Calculated properties

Task: estimate the DFT (r2SCAN) result for Ni2PSiY in I4mm, tetragonal.
Answer: intrinsic resistivity at 300 K 13.5 μΩ-cm

Q: What does DFT-PBEsol give for Ba2Sb in I4/mmm?
A: The intrinsic resistivity at 300 K is 140.4 μΩ-cm.